cubic SrCl2(110)/hexagonal CdSe(11-20) interface, fit 4; r2SCAN+rVV10 with HSE06 band edges; valence band offset of SrCl2 with respect to CdSe -2.03 eV; conduction band offset of SrCl2 with respect to CdSe 3.16 eV
rhombohedral NdAlO3(11-20)/orthorhombic YFeO3(100) interface; r2SCAN+rVV10 with HSE06 band edges (remark: 4f levels left out); valence band offset of NdAlO3 with respect to YFeO3 -0.569 eV; conduction band offset of NdAlO3 with respect to YFeO3 1.48 eV
rhombohedral Fe2O3(01-12)/rhombohedral MgTiO3(01-12) interface, fit 2; r2SCAN+rVV10 with HSE06 band edges; valence band offset of Fe2O3 with respect to MgTiO3 1.15 eV; conduction band offset of Fe2O3 with respect to MgTiO3 -0.669 eV
Fm-3m NaBr(110) on I4/mmm Na2HgO2(001), fit 3; r2SCAN+rVV10 with HSE06 band edges; valence band offset of NaBr with respect to Na2HgO2 -1.14 eV; conduction band offset of NaBr with respect to Na2HgO2 1.41 eV
α-Zn2SiO4(11-20)/β-TeO3(11-20) interface; r2SCAN+rVV10 with HSE06 band edges; valence band offset of Zn2SiO4 with respect to TeO3 1.77 eV; conduction band offset of Zn2SiO4 with respect to TeO3 3.47 eV
B1 KI(100)/cubic BaTe(100) interface; r2SCAN+rVV10 with HSE06 band edges; valence band offset of KI with respect to BaTe -1.99 eV; conduction band offset of KI with respect to BaTe 0.681 eV
orthorhombic SrHfO3(001)/tetragonal CuGaSe2(110) interface; r2SCAN+rVV10 with HSE06 band edges; valence band offset of SrHfO3 with respect to CuGaSe2 -3.01 eV; conduction band offset of SrHfO3 with respect to CuGaSe2 1.37 eV
cubic PbTe(100)/tetragonal CdZnTe2(100) [zincblende (110)] interface; r2SCAN+rVV10 with HSE06 band edges; valence band offset of PbTe with respect to CdZnTe2 0.130 eV; conduction band offset of PbTe with respect to CdZnTe2 -1.01 eV
perovskite KTaO3(100)/perovskite CaSnO3(010) interface; r2SCAN+rVV10 with HSE06 band edges; valence band offset of KTaO3 with respect to CaSnO3 -0.515 eV; conduction band offset of KTaO3 with respect to CaSnO3 -1.29 eV
cubic KCl(100)/tetragonal SnO2(100) interface; r2SCAN+rVV10 with HSE06 band edges; valence band offset of KCl with respect to SnO2 0.283 eV; conduction band offset of KCl with respect to SnO2 4.02 eV
trigonal MgBr2(0001)/trigonal SnS2(0001) interface; r2SCAN+rVV10 with HSE06 band edges; valence band offset of MgBr2 with respect to SnS2 -0.477 eV; conduction band offset of MgBr2 with respect to SnS2 2.70 eV
cubic AlP(110)/hexagonal AlN(11-20) interface; r2SCAN+rVV10 with HSE06 band edges; valence band offset of AlP with respect to AlN 1.48 eV; conduction band offset of AlP with respect to AlN -1.90 eV
hexagonal AlN(11-20)/orthorhombic InGaN2(010) [wurtzite (10-10)] interface; r2SCAN+rVV10 with HSE06 band edges; valence band offset of AlN with respect to InGaN2 -0.759 eV; conduction band offset of AlN with respect to InGaN2 3.29 eV
Fm-3m NaF(100) on Pnna GeAsSe(001); r2SCAN+rVV10 with HSE06 band edges; valence band offset of NaF with respect to GeAsSe -2.54 eV; conduction band offset of NaF with respect to GeAsSe 4.02 eV
cubic NaBr(100)/cubic CsCl(110) interface, fit 2; r2SCAN+rVV10 with HSE06 band edges; valence band offset of NaBr with respect to CsCl 0.355 eV; conduction band offset of NaBr with respect to CsCl -0.895 eV
cubic SrF2(110)/cubic KZnF3(110) interface; r2SCAN+rVV10 with HSE06 band edges; valence band offset of SrF2 with respect to KZnF3 -1.29 eV; conduction band offset of SrF2 with respect to KZnF3 1.41 eV